PBEsol ΔSCF on r²SCAN geometries gives a missing oxygen atom adjacent to a calcium substitutional on gallium in β-Ga2O3 [No. 12] (charge -1, on the O site with 3 Ga at 1.84 to 1.94 Å and the Ga site with 6 O at 1.94 to 2.07 Å, atom: Ga with 3 O at 1.87 to 1.91 Å and 1 Ga at 2.53 Å, 1.6 Å from the defect) (remark: such values missed their lab check, which had only other elements) a Ga 2p XPS chemical shift vs. the equivalent site in the defect-free crystal of -0.55 eV and a Ga 2p core-level shift with respect to the site-averaged pristine bulk value of -0.48 eV.
HSE06 ΔSCF on r²SCAN geometries predicts that a Ga atom (neighbours O at 1.84, 1.85 and 1.88 Å; H at 1.66 Å; nearest metal Ga at 3.10 Å; 1.66 Å from the defect) at an O vacancy holding one H (charge +1; as H on metal; the missing O was bonded to 3 Ga; nearest metals Ga at 1.7 Å, Ga at 2.1 Å, Ga at 2.2 Å, Ga at 3.4 Å and Ga at 3.6 Å) in a-InGaO (In:Ga = 1:5) (remark: not checked against measurements; a learned potential made the glass; the structure isn't a minimum in HSE06; without the cell's charged background, about 0.2 eV higher per unit of positive charge) has a XPS chemical shift ΔEb of the Ga 2p level relative to its mean in the defect-free film of 0.77 eV.